rev-vdW-DF2//r2SCAN+rVV10 run on bare InN(10-10) surface, reaction AlCl3(g) → AlCl2* + Cl* (dissociative adsorption; AlCl2 goes to the N atom and Cl to the In atom) at two bonded surface atoms (bare In and bare N), A = 1.61 nm² per surface cell (remark: r2SCAN+rVV10 missed its lab check on barriers; the saddle may be that of another motion) finished: barrier height referenced to the adsorbed state = 0.49 eV, apparent barrier referenced to separated reactants = -2.87 eV, ΔE‡_rev = 0.83 eV
r2SCAN meta-GGA run on TiAl [P4/mmm], L1_0 phase compressed along [100] with lateral and shear stresses relaxed (remark: run without spin, though a magnetic state lies lower at the highest stress) finished: energy increase ΔE over the unstrained state at 12% compressive strain = 75.5 meV/atom, energy increase ΔE over the unstrained state at 14% compressive strain = 100.0 meV/atom, energy increase ΔE over the unstrained state at 16% compressive strain = 125.2 meV/atom
r2SCAN with a full core hole run on amorphous In-Ga oxide (In:Ga = 1:2), O atom (neighbours Ga at 1.96 Å (which has 6 O), Ga at 1.98 Å (5 O), In at 2.18 Å (6 O), In at 2.26 Å (5 O)), defect-free, quenched sample 1, 1 eV broadening, energy scale calibrated to ZnO's measured peak (remark: such values missed their lab check; a learned potential made the glass) finished: photon energy at which the O K-edge absorption cross section first reaches 0.25 Mb = 532.47 eV, O K-edge absorption centroid position in the 528–548 eV window = 538.77 eV, E_peak (O K-edge XAS, peak 1 of 2) = 533.9 eV, hν at the 2nd of 2 O K-edge absorption maxima = 540.1 eV
LAK on r2SCAN geometries run on amorphous multicomponent oxide with In, Ga and Zn cations in a mole ratio of 1:4:1, Zn atom (bonded to 5 O; 3.36 Å from the defect) at interstitial H (charge +1; as a hydroxyl; nearest metals Ga at 2.4 Å, Zn at 2.5 Å, In at 2.6 Å, In at 2.8 Å and Zn at 3.4 Å) (remark: such values missed their lab check; a learned potential made the glass) finished: ⁶⁷Zn C_Q = 26.8 MHz